Compound	Space group	Theory	States at Fermi level with spin-orbit coupling [per eV per atom]
RbNp2Cl8	P-1, No. 2	r²SCAN+rVV10	0.58